Computed values

Ti5Sn3 in P63/mcm, Ta substituting for Ti (15-fold site), 1 in 20 by GGA-PBEsol => DOS near EF (about ±0.4 eV) 0.945 states/eV per atom
Mo₂RuCu in No. 99, (110) facet, slab thickness = 9.0 Å by HISS (remark: doubtful: it includes the strain energy of another functional's geometry) => surface formation energy 2.30 J m⁻²
MgCoZn₁₂ in No. 12, neutral Zn-site vacancy (site 2 of 4), 28-atom supercell, referenced to the pure elements by GGA-PBEsol => ΔEf 0.49 eV
24R-SiC, Zn substitutional on Si (site 1 of 8), 4.17% Zn-doped by r²SCAN => cell parameter a 3.087 Å, cell parameter along the c axis 60.68 Å, average bond length at the dopant site (4 nearest neighbors) 2.049 Å, change in average atomic volume 0.929 %
K₂NaAlP₂ in No. 72, Cs substitutional on K, 1 in every 8 substituted by HSE => computed largest energy gap near the Fermi level 2.270 eV, computed energy of the lowest unoccupied state relative to the highest occupied state 2.270 eV
B2 VRu, (110) facet, slab thickness = 6.3 Å by PET-OMat-S (machine-learned potential) => surface formation energy 2.25 J m⁻²
Au₂Ag₈In in No. 12 by GGA-PBEsol => ΔEf -0.05 eV atom⁻¹
ZrCoNiIn in No. 216 by DFT-LDA (remark: doubtful) => cell volume per atom 14.5 Å^3/atom
SrPtPoO6 in P312 by HSE => computed largest energy gap near the Fermi level 2.548 eV, computed energy of the lowest unoccupied state relative to the highest occupied state 2.548 eV
ZnMoO₄ in No. 12 by GGA-PBEsol => ΔEf -1.82 eV atom⁻¹; vs measured: ZnMoO4 (P-1): formation enthalpy = -1139.7 kJ/mol
LaNiCu₁₁ in No. 2, neutral Ni antisite on the Cu site (next to 12 Cu, 1 La and 1 Ni), 26-atom supercell by SG4 => DOS near EF (about ±0.4 eV) 0.423 states/eV per atom
HfSTe in No. 164 by DFT-LDA (remark: doubtful) => DOS near EF (about ±0.4 eV) 0.282 states/eV per atom
Fr₈HfZrTe₈ in No. 38 by GGA-PBEsol => ΔEf -0.96 eV atom⁻¹
HgZn2S2Te in Imm2 by GGA-PBEsol => compression modulus 61 GPa
NiAs-type CoSb in No. 194, (112̄0) facet, slab thickness = 3.8 Å by DFT-LDA (remark: doubtful: it includes the strain energy of another functional's geometry) => surface formation energy 1.37 J m⁻²
Fe₇Ir in No. 139, neutral Fe antisite on the Ir site, iron-rich, 32 atoms/cell by MS-B86bl (remark: doubtful: it includes the strain energy of another functional's geometry) => ΔEf -0.16 eV
ZrCuSiP in No. 129, (100) facet, slab thickness = 7.1 Å by DFT-LDA (remark: doubtful: it includes the strain energy of another functional's geometry) => surface formation energy 2.21 J m⁻²
YTi₂Rh₂ in No. 139, (100) facet, slab thickness = 8.4 Å by r²SCAN => work function Φ 3.74 eV
HfZrS₄ in No. 15, neutral Zr-site vacancy, 36-atom supercell, referenced to the pure elements by optPBE-vdW (remark: doubtful: it includes the strain energy of another functional's geometry) => ΔEf 8.21 eV
Hf₂Ni₂GaBi in No. 122 by GGA-PBEsol => c13 79.10 GPa, c33 241.8 GPa, c44 72.59 GPa, Poisson's ratio νH in the Hill approximation 0.261, longitudinal wave velocity of the polycrystalline aggregate 4.510 km/s, speed of sound (shear waves, polycrystal) 2.564 km/s
Ba2AgSbO6 in I4/m, (100) surface, 11.2 Å film by DFT-LDA (remark: doubtful: it includes the strain energy of another functional's geometry) => surface formation energy 1.21 J m⁻²
Ti₄Mn₁₆Al₃Ga in No. 215 by r²SCAN => ΔEf 0.06 eV atom⁻¹
AuGaS₂ in No. 166, (112̄0) facet, slab thickness = 7.2 Å by optPBE-vdW => electron affinity 4.30 eV
Ga₈N₃P₃Sb₂ in No. 8 by GGA-PBEsol => DOS near EF (about ±0.4 eV) 0.125 states/eV per atom